## ordered Nb2CSi0.5Sn0.5 [P-6m2]
MS-B86bl results
density of states within about 0.4 eV of the Fermi level: 0.461 states/eV per atom

## La6BiAs3Te2 [P-1]
r2SCAN results
density of states within about 0.4 eV of the Fermi level: 0.379 states/eV per atom

## CaYC4 [P4/nmm]
r2SCAN results
density of states within about 0.4 eV of the Fermi level: 0.183 states/eV per atom

## ZrV2SnSe8 [C2]
LDA results
density of states within about 0.4 eV of the Fermi level: 0.609 states/eV per atom
spin polarisation near the Fermi level: 37.47 %
largest spin moment on one atom: 0.936 μB